[r2SCAN+D3(BJ)] t-BaF4Sn, point defect V_F[0] (next to 4 Ba), 24-atom supercell, referenced to the pure elements: ΔEf = 6.65 eV
[AM05] ZrVSi (P4/nmm), (100) surface, 11.1 Å film (remark: doubtful: it includes the strain energy of another functional's geometry): surface energy per unit area = 2.67 J m-2
[PBEsol+D3(BJ)] AlKTe2 (I4/mcm): volume per atom = 28.8 Å³/atom
[GGA-PBEsol] Co4NbTi (F-43m), point defect Ti_Nb[0], 24-atom supercell, referenced to the pure elements: ΔEf = -0.43 eV
[GGA-PBE] cubic NSc, (0 0 1) surface plane, d_slab = 11.2 Å: N(E) within ~0.2 eV of EF = 0.015 states/eV per atom
[LDA] AlGa2InS6 (R3): computed electronic band gap = 0.71 eV
[HSE06@PBE] cubic F2Sr: computed electronic band gap = 9.10 eV
[rev-vdW-DF2] rhombohedral B4C, point defect Ga_C (2-fold site), 1 out of 12 (remark: doubtful): total magnetic moment per cell = 0.023 μB, largest atomic spin magnetic moment = 0.003 μB
[GGA-PBE] IrCuAl4 (R-3m): C33 = 182.6 GPa, C44 = 42.54 GPa, Poisson's ratio (Voigt–Reuss–Hill average) = 0.323, polycrystalline longitudinal elastic wave velocity vl = 5.278 km/s, polycrystalline shear wave velocity = 2.698 km/s, elastic Debye temperature θD = 351.9 K
[GGA-PBEsol] As2GaIn (P3m1), (11-20) surface plane, d_slab = 6.2 Å: mean nearest-neighbour distance = 2.488 Å, distance between the top and bottom atomic planes of the slab = 4.759 Å, separation of the closest pair of atoms = 2.416 Å
[MACE-MPA-0 (machine-learned potential)] HfPtSi2 (Pmc21) (remark: doubtful: it relaxed to a cell whose proportions differ from the given one's by over 8%): bulk modulus B = 123 GPa
[r²SCAN] La3N4Y (Pm-3m): theoretical density = 6.585 g/cm3, mean nearest-neighbour distance = 2.606 Å, a = 5.212 Å, average distance from La to its 6 nearest neighbors = 2.606 Å, average distance from Y to its 6 nearest neighbors = 2.606 Å
[PBE+D3(BJ)] F4Pb (I4/mmm), point defect V_Pb[0], 25-atom simulation cell: mean radial displacement of the defect's first coordination shell (positive outward) = -0.428 Å, largest displacement of a host atom = 1.672 Å
[MACE-MPA-0 (machine-learned potential)] Ge2Pd3PtSi2 (Pm): E_form = -0.52 eV/atom
[LDA] GeO4Sn (P-42_1m), (1 0 0) surface plane, d_slab = 9.3 Å (remark: doubtful: it includes the strain energy of another functional's geometry): surface energy per unit area = 1.35 J m-2
[LDA] WMoS2Se2 (Cm), sheet, 2 layers (remark: doubtful): E_vac − E_VBM = 5.40 eV